| formula | system | functional | remark | mean reaction energy (from zero up to this coverage) [eV] |
|---|---|---|---|---|
| rearranged form of fluorinated α-Al2O3(1-102), with terminal F and bridging F, after replacing 1.6 O per nm² by 2 F each | reaction O(surface) + F2(g) → 2 F(surface) + 1/2 O2(g), cell area 1.22 nm² | RPBE//r²SCAN+rVV10 | not checked against measurements; a rebuilt layer, which a real surface needn't reach | -4.38 |
| initially bare GaAs(110), after adsorbing 1.5 F per nm² | reaction HF(g) → F(surface) + 1/2 H2(g), 1.35 nm² cell | RPBE//r²SCAN+rVV10 | r2SCAN+rVV10 missed its lab check on metals; a rebuilt layer, which a real surface needn't reach | -0.15 |